- oxidative addition step Ir(acac)(CO) (g) + NH3 (g) → IrH(acac)(NH2)(CO) (g), acac: acetylacetonate: ωB97X-D3(BJ) Hirshfeld charge on the Ir in the first reactant 0.11 e, N-H distance (reacting bond in the second reactant) 1.01 Å, N-H Mayer bond order (reacting bond in the second reactant) 1.00, Hirshfeld charge on the N in the second reactant -0.33 e
- the gas-phase oxidative addition IrCp(CO) + SiH2Cl2 → IrH(SiHCl2)Cp(CO): ωB97X-D3(BJ) Hirshfeld charge on the Ir in the first reactant 0.03 e, Si-H distance (reacting bond in the second reactant) 1.47 Å, Si-H Mayer bond order (reacting bond in the second reactant) 0.94, Hirshfeld charge on the Si in the second reactant 0.35 e